First-principles data

## LiLaO2 in P4/mmm
r2SCAN+rVV10 results
D_calc: 5.78 g/cm3
E_coh: 5.84 eV per atom

## NaFeBr4 in P212121
r2SCAN+rVV10 results
maximum on-site magnetic moment: 3.77 Bohr magnetons
saturation magnetisation μ_0M_s: 0.00 T
min(E_non-FM) − E_FM: -11 meV per magnetic atom